- hydrogenated amorphous silicon carbon nitride (SiCN:H) with 39 at.% H (model composition Si36N22C28H54), reaction Si-N + HBr → Si-Br + H-N of one molecule with one Si-N bond, one representative bond, length 1.77 Å, reacting Si center with 3 N and 1 C neighbors, departing N with 3 Si at 118° and 122° relative to the bond: r2SCAN+rVV10 (remark: this method missed its lab check on reaction energies; the glass is a bond-switching model) ΔEr with respect to the isolated gas molecule and the empty glass host (exothermic if < 0) -0.70 eV
- the reaction CH3CO* → CH3C* + O* on Ir(211): r2SCAN+rVV10//rev-vdW-DF2 (remark: not checked against measurements) reaction energy with each species adsorbed separately -0.37 eV
- CH3C(CH)O + O → CH3C(C)O + OH reaction with all species adsorbed on Ni(111): RPBE//rev-vdW-DF2 (remark: not checked against measurements) reaction energy with each species adsorbed separately 0.23 eV
- bare (0001) face of cobalt, reaction HfCl4 → HfCl3* + Cl* at a full inhibitor layer of acetylacetone (enol) (bound by Hacac → C5H7O2* + ½ H2; 2.7 per nm²), simulation cell cross-section 1.47 nm²: optB88-vdW//r2SCAN+rVV10 (remark: not checked against measurements; the inhibitors move aside, over an unknown barrier) reaction energy with the products still adsorbed, referenced to the separated reactants -1.02 eV
- Al(CH3CH(CH2)CH3)F* → Al(CH3CH(CH2)CH3)* + F* on the Al/Rh-terminated RhAl(110) surface: r2SCAN+rVV10//rev-vdW-DF2 (remark: this method puts whole depositions too far uphill) reaction energy with each species adsorbed separately 0.70 eV
- the reaction Al(iPr-amd)(C2H5)2* → Al(C2H5)2* + iPr-amd* on Al/Co-terminated CoAl(110), iPr-amd: N,N'-diisopropylacetamidinate: optB88-vdW//rev-vdW-DF2 (remark: this method puts whole depositions too far uphill) reaction energy with each species adsorbed separately -0.30 eV
- the reaction Al(CH3CH(CH2)CH3)(acac)* → Al(CH3CH(CH2)CH3)* + acac* on Al/Sc-terminated Al3Sc(111), acac: acetylacetonate: r2SCAN+rVV10//rev-vdW-DF2 (remark: this method puts whole depositions too far uphill) reaction energy with each species adsorbed separately 0.11 eV
- the reaction CH3* → CH2* + H* on Si-terminated tetragonal MoSi2(112): rev-vdW-DF2 (remark: not checked against measurements) reaction energy with each species adsorbed separately 0.45 eV
- reaction CN* → C* + N* on N-terminated ε-TaN(10-11): optB88-vdW//rev-vdW-DF2 (remark: not checked against measurements) reaction energy with each species adsorbed separately 0.08 eV
- reaction cyclo[CH2CH2CH2CHCHCH]* → chd* + H* on Si-terminated Mo3Si(110), chd: 1,3-cyclohexadiene: rev-vdW-DF2 (remark: not checked against measurements) reaction energy with each species adsorbed separately 0.45 eV
- SiCl3F* → SiCl2F* + Cl* on Ni/Si-terminated NiSi(111): rev-vdW-DF2 (remark: not checked against measurements) reaction energy with each species adsorbed separately -1.43 eV
- a-SiO2 (4.1 OH/nm²), reaction O-H* + HfCp(NMe2)3 → O-Hf(C5H5)(NMe2)2* + HNMe2 (HfCp(NMe2)3 = (cyclopentadienyl)tris(dimethylamido)hafnium) at a full inhibitor layer of 1,3-dimethylimidazol-2-ylidene (bound by IMe + H* → C5H9N2*; 0.7 per nm²), simulation cell cross-section 1.45 nm²: ωB97M-V//r2SCAN+rVV10 (remark: not checked against measurements; one patch of a glass that a learned potential made; the slab has a lower form) reaction energy with the products still adsorbed, referenced to the separated reactants -2.30 eV
- cleavage of CH3CH(CH2)NCHCNC(CH2)CH3* into CH3C(CH2)NCCHN* and CH3CHCH2* on δ-Ni2Si(100) terminated by Ni (axis convention b < a < c): RPBE//rev-vdW-DF2 (remark: not checked against measurements) reaction energy with each species adsorbed separately -0.77 eV
- the reaction SiClI2* → SiI2* + Cl* on Si-terminated TiSi(210) (axes b < c < a): optB88-vdW//rev-vdW-DF2 (remark: not checked against measurements; a bond is so stretched that an adsorbate may be little more than its pieces) reaction energy with each species adsorbed separately -0.20 eV
- monoclinic HfO2(-111) ALD starting surface with 2.3 terminal hydroxyls and 2.3 bridging hydroxyls (OH) per nm², reaction O-H* + MoF6 → O-MoF5* + HF (first ligand exchange), periodic surface cell, 1.31 nm²: ωB97M-V//r2SCAN+rVV10 (remark: not checked against measurements) reaction energy ΔE, separated reactants → separated products, at the most favorable site found -2.43 eV
- loss of one H atom from adsorbed CH2CHCHCH to the Mo(110) surface, leaving CHCHCHCH* and H*: RPBE//rev-vdW-DF2 (remark: not checked against measurements) reaction energy with each species adsorbed separately -0.58 eV
- elementary step Ti(CH3)Cl3* → Ti(CH2)Cl3* + H* on the Al-terminated (110) surface of γ-TiAl: rev-vdW-DF2 (remark: this method puts whole depositions too far uphill) reaction energy with each species adsorbed separately 0.05 eV
- bare Cu(111), reaction Hf(NEtMe)4 → Hf(NEtMe)3* + NEtMe* (Hf(NEtMe)4 = tetrakis(ethylmethylamido)hafnium) at a full inhibitor layer of butanethiol (bound by BuSH → C4H9S* + ½ H2; 6.1 per nm²), 1.48 nm² cell: r2SCAN+rVV10 (remark: not checked against measurements; a product has no bond to the surface, and might desorb; a surface atom is drawn up, over an unknown barrier; includes a rearrangement of the surface) reaction energy with the products still adsorbed, referenced to the separated reactants 1.93 eV
- the reaction Ta((CH3)3CN)(N(CH3)2)* → Ta((CH3)3CN)* + N(CH3)2* on Si-terminated TaSi2(10-12): rev-vdW-DF2 (remark: this method puts whole depositions too far uphill) reaction energy with each species adsorbed separately 0.38 eV
- loss of one Br atom from adsorbed Al(CH3)Br to the W(110) surface, leaving Al(CH3)* and Br*: r2SCAN+rVV10//rev-vdW-DF2 (remark: this method puts whole depositions too far uphill; a bond is so stretched that an adsorbate may be little more than its pieces) reaction energy with each species adsorbed separately -0.38 eV
- α-AlF3(01-12) at the hexacoordinated surface site, ligand transfer F* + SiCl4 → Cl* + SiFCl3, which hands Cl to a top Al atom (originally bonded to 6 F; already with 2 Cl in place of as many F), 1.92 nm^2 surface supercell: rev-vdW-DF2//r2SCAN+rVV10 (remark: not checked against measurements; other bonds change too; the ligand ends on another atom) reaction energy from the separated reactants to the separated products 0.54 eV
- loss of one H atom from adsorbed CH2OH to the Ru(10-11) surface, leaving HCHO* and H*: optB88-vdW//rev-vdW-DF2 (remark: not checked against measurements) reaction energy with each species adsorbed separately -0.81 eV
- the reaction H2* → 2 H* on Rh(111) precovered with 7.9 H per nm², 1.01 nm² cell: r2SCAN+rVV10//rev-vdW-DF2 (remark: not checked against measurements; the slab's lower magnetic state isn't used) reaction energy with each species adsorbed separately -0.55 eV
- hydroxylated m-ZrO2(-111) with 4.5 bridging OH/nm², reaction O-H* + Mo(MeCp)(CO)2(NO) → O-Mo(CO)2(NO)* + MeCpH (Mo(MeCp)(CO)2(NO) = dicarbonyl(methylcyclopentadienyl)(nitrosyl)molybdenum), simulation cell cross-section 1.33 nm²: r2SCAN+rVV10 (remark: not checked against measurements) reaction energy with the products still adsorbed, referenced to the separated reactants -0.21 eV, reaction energy from the separated reactants to the separated products 0.27 eV, desorption energy of the gaseous by-product 0.47 eV
- bare TiN(100) slab, reaction SiH3(NSi2H6) → SiH2(NSi2H6)* + H*, simulation cell cross-section 1.16 nm²: r2SCAN+rVV10 (remark: not checked against measurements) reaction energy with the products still adsorbed, referenced to the separated reactants -1.28 eV
- reaction AlCl* + H* → Al* + HCl* on Al-terminated θ-CuAl2(001): RPBE//rev-vdW-DF2 (remark: this method puts whole depositions too far uphill) reaction energy with each species adsorbed separately 1.00 eV
- surface reaction N(CH3)2_ad → CH3NCH2_ad + H_ad on Si-precovered, Si-terminated C54-TiSi2(111) (8.8 Si_ad nm⁻²), cell cross-section 1.36 nm^2: RPBE//rev-vdW-DF2 (remark: not checked against measurements) reaction energy with each species adsorbed separately 0.73 eV
- bond scission step CH3CCH* → CH3CC* + H* on the Al/Ni-terminated (110) facet of NiAl decorated with Al adatoms at 12.8 nm⁻², cell cross-section 0.94 nm^2: RPBE//rev-vdW-DF2 (remark: not checked against measurements) reaction energy with each species adsorbed separately 0.97 eV
- N–O bond scission of NO* to N* + O* over the Co/Si termination of CoSi2(110): rev-vdW-DF2 (remark: not checked against measurements) reaction energy with each species adsorbed separately -2.87 eV
- a-TiO2 (4.1 OH/nm²), reaction [C5H7O2]* + Hf(NMe2)4 → NMe2* + [C5H7O2]Hf(NMe2)3* (Hf(NMe2)4 = tetrakis(dimethylamido)hafnium) at a full inhibitor layer of acetylacetone (enol) (bound by Hacac + OH* → C5H7O2* + H2O; 2.0 per nm²), less one molecule per cell,, simulation cell cross-section 1.46 nm²: rev-vdW-DF2//r2SCAN+rVV10 (remark: not checked against measurements; one patch of a glass that a learned potential made) reaction energy with the products still adsorbed, referenced to the separated reactants -0.96 eV
- SiHOH* → OH* + SiH* step on ruthenium/silicon-terminated CsCl-type RuSi(110): optB88-vdW//rev-vdW-DF2 (remark: not checked against measurements) reaction energy with each species adsorbed separately 0.65 eV
- elementary step Al(N(CH3)2)2* + RuCl4* → Al(N(CH3)2)2Cl* + RuCl3* over RuAl(100) with Al termination: r2SCAN+rVV10//rev-vdW-DF2 (remark: this method puts whole depositions too far uphill; a bond is so stretched that an adsorbate may be little more than its pieces) reaction energy with each species adsorbed separately -0.75 eV